First-principles data

isolated Ru adatom on Cu(100) covered with 0.25 ML of C
functional: r2SCAN+rVV10
remark: this method missed its lab check on metal adatoms; the added element's arrangement is assumed; one such structure, met by chance
E_ads relative to the isolated atom, incorporated or surface-restructured configuration: -5.091 eV

isolated Ru adatom on Rh(111) covered with 0.25 ML of Cl
functional: PBEsol
remark: the same calculation in r2SCAN+rVV10 missed its lab check on metal adatoms; functionals disagree on its spin; the added element's arrangement is assumed; one such structure, met by chance
E_ads relative to the isolated atom, incorporated or surface-restructured configuration: -5.756 eV